Computed values

SevenNet-l3i5 (machine-learned potential) run on NiCuAl (space group Amm2), on the lattice of NiCuGa finished: lowest optical phonon at the zone centre (negative if imaginary) = 58.37 cm⁻¹
DFT (r2SCAN) run on InAl2P3 (space group I-4m2), +2% uniaxial strain along [001] finished: lowest optical phonon at the zone centre (negative if imaginary) = 92.05 cm⁻¹, mean lattice thermal conductivity at 300 K = 34.63 W/(m K), lattice thermal conductivity across the c axis at 300 K = 40.46 W/(m K), mean lattice thermal conductivity at 300 K with a single isotope of each element = 34.71 W/(m K)
PET-OMAD-S (machine-learned potential) run on V2C (space group R-3m) finished: lowest optical phonon at the zone centre (negative if imaginary) = 282.7 cm⁻¹
DFT (PBEsol) run on NiAl4 (space group I4/mmm) finished: lowest optical phonon at the zone centre (negative if imaginary) = 84.62 cm⁻¹
PET-MAD-S 1.6 (machine-learned potential) run on Mg2Y2Au2AgZn (space group P-4m2) finished: lowest optical phonon at the zone centre (negative if imaginary) = 17.94 cm⁻¹
DFT (r2SCAN) run on Y3LuB4 (space group Cm), ε_biax = -1.6% in the (001) plane finished: lowest optical phonon at the zone centre (negative if imaginary) = 111.0 cm⁻¹
DFT (PBEsol) run on V2B3 (space group Cmcm), ε_biax = +2% in the (001) plane finished: lowest optical phonon at the zone centre (negative if imaginary) = 183.7 cm⁻¹
r²SCAN+D3(BJ)-ATM run on RbLiBr2 (space group Immm) finished: lowest optical phonon at the zone centre (negative if imaginary) = 30.56 cm⁻¹, mean electronic relative permittivity = 2.635, long-wavelength refractive index (mean over directions) = 1.623